1. YAl3C3 (P63/mmc): r2SCAN+rVV10 theoretical density 3.92 g cm⁻³, decomposition energy (negative if stable) -82 meV per atom, cohesive energy 5.98 eV atom⁻¹
2. K2VO(O2)2F (Pnma), start: HSE06: G₀W₀@HSE06 smallest direct quasiparticle gap from G0W0 on top of HSE06 6.59 eV, difference between the lowest direct and fundamental band gaps (E_dir − Eg) from G₀W₀ on top of HSE06 0.02 eV
3. KAgFeSe2 (Cccm): r2SCAN meta-GGA theoretical density 4.90 g cm⁻³, cohesive energy 3.40 eV atom⁻¹
4. orthorhombic Zn6NdSr2 (Imma): r2SCAN meta-GGA cell volume per atom 23.4 Å^3/atom
5. tetragonal FeCrScSi2 (I-4m2): r2SCAN meta-GGA formation energy from the elements -0.49 eV atom⁻¹
6. KRuWO6 (F-43m): r2SCAN meta-GGA magnetic moment 0.00 Bohr magnetons per atom
7. trigonal Ni2CeLaP2 (P-3m1): r2SCAN meta-GGA formation energy from the elements -1.28 eV atom⁻¹
8. Ac2MoH6 (Fm-3m): r2SCAN meta-GGA magnetic moment 0.00 Bohr magnetons per atom